Computed values

PBEsol+DMFT run on Mn3STe2 (No. 156) finished: largest lasting moment of a d shell in the paramagnet = 4.431 μB, largest instantaneous moment of a d shell = 4.479 μB
MACE-MPA-0 (machine-learned potential) run on TiRuIr2 (No. 123) finished: bulk modulus = 285 GPa
optPBE-vdW run on La2SnBr2 (No. 166) finished: lowest optical phonon at the zone centre (negative if imaginary) = 61.44 cm⁻¹
DFT-r2SCAN run on Ba2RhPdSn4 (Amm2), +3% biaxial strain in the (100) plane finished: volume = 28 Å³/atom
PBEsol+SOC run on MnRu2PtNi4 (No. 123) finished: density of states within about 0.2 eV of the Fermi level = 1.463 states/eV per atom, largest spin moment on one atom = 2.576 μB, largest orbital moment on one atom, in size = 0.043 μB
SG4 run on Lu2Ge2O5 (P-3m1), on the lattice of Sc2Ge2O5 finished: hole mass (harmonic mean over directions) = 1.093 m_e, median energy of the optical transitions = 4.539 eV
MACE-MPA-0 (machine-learned potential) run on Sr2AlGaSn2H2 (P3m1) finished: shear modulus (Hill average) = 26.96 GPa, Young's modulus (Hill average) = 66.75 GPa, elastic constant C11 = 95.69 GPa, elastic constant C12 = 32.64 GPa, elastic constant C13 = 24.34 GPa, elastic constant C33 = 50.27 GPa
DFT-r2SCAN run on Np2Rh2Sn (No. 127) finished: volume = 21 Å³/atom
DFT-PBEsol run on VCoSi (No. 189) finished: energy of formation = -0.6 eV/atom
MS1 run on BaAg2SnTeS2Se (No. 1) finished: calculated band gap = 0.7 eV
PBEsol+DMFT run on RhBiSe (No. 198), under 3 GPa pressure finished: largest lasting moment of a d shell in the paramagnet = 0.031 μB, largest instantaneous moment of a d shell = 1.162 μB
optPBE-vdW run on yttrium zirconate (No. 12) (remark: doubtful) finished: hole mass (harmonic mean over directions) = 1.805 m_e
r2SCAN+D3(BJ) run on C34H54Se2 (No. 2) (remark: doubtful: the cell isn't fully relaxed) finished: calculated smallest direct gap = 2.783 eV
DD-RSH-CAM run on aluminum tetraoxycarbide (No. 36), applied [010]–[100] shear of +4.5% finished: onset of strong absorption (10 per μm) = 7.287 eV, reflectance at 589 nm = 6.479 %, refractive index at 589 nm = 1.683, extinction coefficient at 589 nm = 0.000, refractive index at 193 nm = 1.944, extinction coefficient at 193 nm = 0.000; vs experiment: unstrained Al4CO4 (orthorhombic): refractive index 2.01 (at 589 nm, greatest principal value)
rSCAN run on CrB-type yttrium monosilicide, applied [001]–[010] shear of +2.25% finished: density of states within about 0.2 eV of the Fermi level = 0.485 states/eV per atom, mean Fermi velocity = 4.610 10⁵ m/s
DFT-r2SCAN run on VMnCoNi (No. 47) (remark: doubtful: it relaxed to a cell whose proportions differ from the given one's by over 8%) finished: orbital moment of the most magnetic element = 0.015 μB, Poisson's ratio (Hill average) = 0.273, longitudinal speed of sound in a polycrystal = 5.821 km/s, transverse speed of sound in a polycrystal = 3.254 km/s, elastic Debye temperature = 473.4 K